Mo3 Nb1 Se6 Te2 (space group P3m1, No. 156) was studied in rev-vdW-DF2, where its E_form equals -0.6 eV/atom.

Within WC, Cd3PbS3Se (space group P4/mmm) is found to have a density of states within about 0.2 eV of the Fermi energy of 0.149 states/eV per atom.

dhcp Al (space group P63/mmc, No. 194) (+1.5% isotropic strain within the (0001) plane) was studied in EAM (force field) (remark: without LO-TO splitting), where its maximum zone-center phonon frequency (no LO-TO splitting) equals 315 cm⁻¹.

Pb2CdS2Se (space group Imm2) was studied in HSE, where its V/N equals 25 A^3/atom.

21H-SiC (+2% isotropic strain within the (0001) plane) was studied in Vashishta (force field), where its strain energy equals 10.98 meV per atom and its mean biaxial stress (tension positive) equals 8.188 GPa.

Within HSE, Mg1 Te2 Zn1 (space group Pmn21, No. 31) (under uniaxial strain of +2% in the [100] direction) is found to have a length of lattice vector a of 4.529 Å, a unit cell dimension b of 8.935 Å, a c-axis length of 6.231 Å, a theoretical density of 4.543 g/cm^3, an average nearest-neighbor distance ⟨d_NN⟩ of 2.695 Å and a min. Zn–1NN distance of 2.663 Å.

Within r²SCAN+D3(BJ), I1 Te2 (space group C2/m, No. 12) (shear strain of +4.5% between the [001] and [010] directions) is found to have a strain energy of 3.126 meV per atom and a tangential stress of 0.566 GPa.

As1 Ga1 (space group P63/mmc, No. 194) (lattice fixed to that of AlAs) was studied in BLYP, where its K_0 equals 77 GPa. In experiments on unstrained As1 Ga1 (cubic, F-43m), the bulk modulus is 75 GPa.

Within r²SCAN, FePt2Ni (space group I4/mmm) is found to have an E_form of -0.3 eV/atom.

Within DFT-LDA, C1 Se2 (space group Pbcn, No. 60) is found to have a V/N of 25 A^3/atom.

Within r²SCAN-L, IrPt (space group I41/amd) is found to have a theoretical band gap E_g of 0.0 eV.

Fe1 Se3 U1 (space group Cmcm, No. 63) was studied in DFT-LDA, where its density of states within about 0.2 eV of the Fermi energy equals 1.737 states/eV per atom, its spin polarization near the Fermi level equals 91.17 % and its highest spin magnetic moment among all atomic sites equals 1.790 μB.

Within r²SCAN, Fe3 Mn2 Pd3 (space group Pmmm, No. 47) (remark: not the ground state) is found to have a density of states within about 0.2 eV of the Fermi energy of 0.561 states/eV per atom, a spin polarization near the Fermi level of -55.13 % and a highest spin magnetic moment among all atomic sites of 3.971 μB.

Within HSE, Ag1 Co4 Ni1 (space group P-6m2, No. 187) is found to have a theoretical band gap E_g of 0.0 eV.

Within MN15-L, Al2 Fe3 Ti1 (space group P4/mmm, No. 123) (-3.6% biaxial strain parallel to (001), zero out-of-plane strain) is found to have a theoretical band gap E_g of 0.0 eV.

N (space group Cmcm, No. 63) (under 3 GPa pressure) was studied in vdW-DF3-opt1, where its hole effective mass m_h* harmonically averaged over directions equals 3.401 m_e.

As2 F2 O6 Ti1 (space group P-3m1, No. 164) was studied in r²SCAN+D3(BJ) (remark: doubtful), where its hole effective mass m_h* harmonically averaged over directions equals 2.042 m_e.

Within MACE-MPA-0 (machine-learned potential), Ag2 Co1 Sc3 (space group P4/mmm, No. 123) is found to have a shear modulus (VRH average) of 34.50 GPa, a VRH Young's modulus of 90.64 GPa, an elastic constant C11 of 119.2 GPa, an elastic constant C12 of 50.47 GPa, an elastic constant C13 of 68.90 GPa and an elastic constant C33 of 116.3 GPa.

Within GGA-PBEsol, Ba3 Br14 Sr1 Zn3 (space group P31m, No. 157) is found to have a theoretical direct band gap of 2.799 eV.

Within GGA-PBEsol, Se1 Te7 Zn8 (space group Fmm2, No. 42) is found to have a V/N of 27 A^3/atom.

Al6 Co1 Cu2 Pt1 (space group P3m1, No. 156) was studied in EAM (force field), where its shear modulus (VRH average) equals 11.73 GPa, its VRH Young's modulus equals 33.69 GPa, its elastic constant C11 equals 106.2 GPa, its elastic constant C12 equals 97.94 GPa, its elastic constant C13 equals 61.12 GPa and its elastic constant C33 equals 133.6 GPa.

Within HISS, Ga2 Ni4 Sc1 Ta1 (space group P-6m2, No. 187) is found to have a theoretical band gap E_g of 0.0 eV.

C9H6FNO3S (space group P-1, No. 2) was studied in PBEsol+D3, where its E_form equals -0.2 eV/atom.

Within GGA-PBEsol, C5 Si4 V1 (space group R3m, No. 160) is found to have a theoretical density of 3.518 g/cm^3, an average nearest-neighbor distance ⟨d_NN⟩ of 1.890 Å, a length of lattice vector a of 3.082 Å, a c-axis length of 38.45 Å and a mean distance between the vanadium site and the 4 closest atoms of 1.949 Å.

Ag1 Au2 Cd2 Mg1 Y3 (space group Amm2, No. 38) (Amm2 ordered phase, 33% dissimilar pairs) was studied in HISS, where its theoretical band gap E_g equals 0.0 eV.

Within GGA-PBEsol, Hf1 P1 Se1 (space group Immm, No. 71) is found to have a density of states within about 0.2 eV of the Fermi energy of 0.145 states/eV per atom.

La1 Nd2 O1 Sn1 (space group P4/mmm, No. 123) was studied in GGA-PBEsol, where its V/N equals 24 A^3/atom.

Within HSE, Cs1 La1 S1 Te1 (space group R3m, No. 160) is found to have a theoretical direct band gap of 2.838 eV.

Within RPA@r²SCAN, Pt3 V2 (space group Immm, No. 71) is found to have an E_form of -0.6 eV/atom.

Br1 Co1 La1 Nb2 O7 (space group P4/mmm, No. 123) (+1.5% isotropic strain within the (001) plane) was studied in r²SCAN, where its V/N equals 15 A^3/atom.

CaZnBiSb (space group I4/mmm) was studied in PET-OMat-S (machine-learned potential), where its V/N equals 27 A^3/atom.

C1 Ge5 Si4 (space group Imm2, No. 44) (-0.5% isotropic strain within the (001) plane) was studied in r²SCAN, where its length of lattice vector a equals 3.748 Å, its unit cell dimension b equals 3.748 Å, its c-axis length equals 26.94 Å, its theoretical density equals 4.278 g/cm^3, its average nearest-neighbor distance ⟨d_NN⟩ equals 2.284 Å and its min. Ge–1NN distance equals 2.350 Å.